Calculated properties

At the DFT (r2SCAN) level, 14H-SiC shows a bulk elastic modulus of 228 GPa. In experiments on SiC (phase not stated), the bulk modulus is 227 GPa.

According to DFT (r2SCAN), Sc$_{3}$NiPt$_{2}$ (#164) has a bulk elastic modulus of 138 GPa.

At the r²SCAN+rVV10 level, Pt2Si (I4/mmm) shows a bulk elastic modulus of 236 GPa.

At the DFT (r2SCAN) level, B$_{2}$CN$_{2}$ (#156) shows a bulk elastic modulus of 400 GPa.

At the DFT (r2SCAN) level, HfAlSi (#63) shows a bulk elastic modulus of 121 GPa.

At the DFT (r2SCAN) level, Ac2AsSe (P4/mmm) shows a bulk elastic modulus of 67 GPa.

At the DFT (r2SCAN) level, Sc2Mo3Si4 (Pnma) shows a bulk elastic modulus of 178 GPa.

According to r²SCAN+rVV10, Si$_{2}$O$_{3}$Te (#4) has a bulk elastic modulus of 26 GPa.

According to DFT (r2SCAN), CeAl$_{4}$ (#74) has a bulk elastic modulus of 72 GPa.

At the DFT (r2SCAN) level, CsScThBTe$_{2}$ (#156) shows a bulk elastic modulus of 45 GPa.

At the DFT (r2SCAN) level, Sc$_{2}$AlTe (#63) shows a bulk elastic modulus of 68 GPa.

According to DFT (r2SCAN), La$_{15}$Pt$_{44}$B$_{16}$ (#75) has a bulk elastic modulus of 167 GPa.

According to DFT (r2SCAN), Ti$_{3}$AlC$_{4}$ (#221) has a bulk elastic modulus of 246 GPa.

At the DFT (r2SCAN) level, KMg$_{2}$V$_{4}$Si$_{8}$O$_{24}$ (#10) shows a bulk elastic modulus of 67 GPa.

According to DFT (r2SCAN), LiTaMo$_{3}$S$_{8}$ (#194) has a bulk elastic modulus of 51 GPa.

According to DFT (r2SCAN), InGaTeO$_{6}$ (#150) has a bulk elastic modulus of 181 GPa.